With r2SCAN+rVV10, we obtain for the ligand transfer F* + BBr3 → Br* + BFBr2, which hands Br to a top Al atom (originally bonded to 5 F) on α-AlF3(01-12) at the pentacoordinated surface site (1.92 nm² surface cell) a Br-Al distance at the transition state (a bond that the reaction forms) of 2.38 Å, a B-F distance at the transition state (a bond that the reaction forms) of 1.33 Å, a B-Br distance at the transition state (a bond that the reaction breaks) of 3.36 Å, a F-Al distance at the transition state (a bond that the reaction breaks) of 2.60 Å and a lower bound on the transition state's imaginary frequency of 41 cm-1.